Computed values

Formula  Case  Theory  Remark  r(Ru-Cl) at the TS, bond formed [Å]  Interatomic Ru-Cl distance in the activated complex (bond cleaved by the reaction) [Å]  Lower bound on the magnitude of the transition-state imaginary frequency [1/cm]
Ru(0001) with 4.0 Cl per nm² on its terrace  etch step *RuO3 + *Cl → RuO3Cl(g) (the Ru is an adatom, and takes Cl from the terrace), 1.01 nm² cell  r²SCAN+rVV10  a structure isn't fully relaxed  2.49  3.04  78